Calculations on a Gd atom occupying a vanadium lattice site in scheelite lutetium orthovanadate (1 out of 4) with HSE06 yield a calculated E_LUMO − E_HOMO of 2.207 eV, a total spin magnetic moment of the cell of 5 Bohr magnetons and a maximum local spin moment of 6.798 Bohr magnetons.
Calculations on neutral interstitial Ni in Ni2Pd2TiZr2As4 [No. 1] (simulation box of 33 atoms) with r2SCAN+rVV10 yield a calculated E_LUMO − E_HOMO of 0.000 eV.
Calculations on neutral As on the Ta site in Nb5TaAsP5 [No. 1] (simulation box of 48 atoms) with HSE06 yield a calculated E_LUMO − E_HOMO of 0.000 eV.
Calculations on neutral interstitial Mg in MgFr2S2 [No. 72] (simulation box of 30 atoms) with r2SCAN0 yield a calculated E_LUMO − E_HOMO of 2.295 eV.
With HSE06, we obtain for neutral In on the As site (site 1 of 4) in GaIn3As4 [No. 156] (simulation box of 32 atoms) a calculated E_LUMO − E_HOMO of 0.000 eV.
Calculations on neutral Sb on the Al site (site 3 of 6) in Al6AsSb5 [No. 8] (simulation box of 48 atoms) with MN15 yield a calculated E_LUMO − E_HOMO of 1.662 eV.
With LDA, we obtain for Se substituting for S (6-fold site) in Bi3TeS2 [P-3m1] (1 in 12) a calculated E_LUMO − E_HOMO of 0.000 eV.
Calculations on an As atom occupying a Se lattice site (next to 3 Cd and 1 Mg) in Cd5MgS2Se4 [No. 146] (1 out of 8) with r2SCAN yield a calculated E_LUMO − E_HOMO of 0.197 eV.